Computed values

Calculations on Li2Cd3(SeO3)4 (space group P-1) with r2SCAN+SOC yield a valence spin splitting of 0.00 meV, a valence spin splitting coefficient α of 0.00 eV Å, a conduction spin splitting of 0.00 meV and a conduction spin splitting coefficient α of 0.00 eV Å.

Calculations on C24H24N4O4Si (space group P-1) with r2SCAN+rVV10 yield an electron density of states mass of 11 m_e, an effective density of conduction states at 300 K of 9e+20 per cm³, a distance to the next conduction band of 0.00 eV, a hole mass of 13 m_e, a hole density of states mass of 12 m_e and an effective density of valence states at 300 K of 1e+21 per cm³.